First-principles data

Formula	Symmetry	Case	Functional	Computed band gap [eV]
AlC₂NaO₆	R3, #146	-	HSE06 hybrid DFT	6.51
Cs₂F₅O₂Pa	P1, #1	-	HSE06 hybrid DFT	4.13
ordered Rb₀.₆Na₀.₄H	Immm, #71	-	HSE06 hybrid DFT	3.63
HfNbO₇Ta	P1, #1	spin polarisation off	r2SCAN+rVV10	2.76